We ran PET-MAD-S 1.6 (machine-learned potential) on orthorhombic HfNbGe4 [F222] and found that its incompressibility is 124 GPa. We ran PBE+D3(BJ) on trigonal selenium [P3121] and found that its incompressibility is 28 GPa. In the lab, it shows a bulk modulus of 9.097 GPa. When wurtzite indium phosphide is calculated with DFT (PBE), the incompressibility is 59 GPa. Experiment gives InP (F-43m) a bulk modulus of 73 GPa. We ran PET-MAD-S 1.6 (machine-learned potential) on trigonal ZrTiTaN3 [P-3m1] (P-3m1-type order, 33% pairs of dissimilar atoms) and found that its incompressibility is 238 GPa. When cubic Zn4SO7 [F-43m] is calculated with DFT-LDA, the incompressibility is 153 GPa. When orthorhombic NbTi3Si4 [Pmmm] is calculated with PET-OMat-S (machine-learned potential), the incompressibility is 139 GPa. When hexagonal ordered In0.5Ga0.5S [P-6m2] is calculated with DFT-LDA, the incompressibility is 37 GPa. When trigonal GaAlSbBi [P3m1] is calculated with PW91, the incompressibility is 42 GPa.